DFT results

compound & symmetry & system & functional & result \\
\hline
stannite-type Cu$_{2}$ZnGeSe$_{4}$ & - & Na$_{Cu}$, 1 out of 8 & r2SCAN & lattice parameter a 5.602 Å; unit-cell edge length c 11.38 Å; average distance from the dopant site to its 4 nearest neighbors 2.656 Å; per-atom volume change ΔV/V$_{0}$ 2.507 % \\
IrWO$_{5}$ & #38 & N$_{O}$ (next to 2 Ir and 1 W), 1 out of 20 & r²SCAN-L & electronic DOS in a window of about ±0.4 eV centered on the Fermi energy 0.271 states/eV per atom \\
Zr$_{5}$TiN$_{6}$ & #12 & - & r²SCAN+SOC & electronic DOS in a window of about ±0.4 eV centered on the Fermi energy 0.376 states/eV per atom \\
PtCu2Al2 & P3m1 & neutral Al vacancy (8-fold site), 30-atom cell, from the pure elements & r2SCAN & defect formation enthalpy ΔH$_{f}$ 2.12 eV \\
W$_{3}$RuIr$_{2}$ & #123 & (101)-oriented surface, 10.7 Å thick film & HSE06 & theoretical electronic band gap 0.00 eV \\
Cs$_{2}$Te$_{3}$ & #36 & - & PBEsol & average volume per atom 42.6 A^3/atom \\
Y$_{3}$MoO$_{6}$ & #148 & W$_{Mo}$ (site 2 of 2), 1 out of 4 & r²SCAN+D3(BJ)-ATM & highest spin magnetic moment among all atomic sites 1.977 μB \\
AsSeCl & #12 & atomically thin sheet, 3-layer & r²SCAN+D3(BJ) & electron affinity 4.90 eV \\